Relaxed structures from a DFT study of the gas-phase ligand exchange HfHCl3 + BH3 → HfH2Cl2 + BH2Cl

They can include metastable forms and fragments. Learned potentials proposed many of the starting structures.

The reactants' complex (1 B, 3 Cl, 4 H and 1 Hf atoms, singlet), relaxed in ωB97X-D3(BJ):
9
pbc="F F F"
Hf -0.118 -0.56 0.781
Cl 1.78 -1.857 1.113
Cl -1.952 -1.954 0.485
Cl -0.466 0.766 2.656
H 0.23 -0.468 -1.302
B 0.159 0.759 -1.06
H 1.01 0.958 -0.163
H -0.947 0.91 -0.492
H 0.303 1.446 -2.019
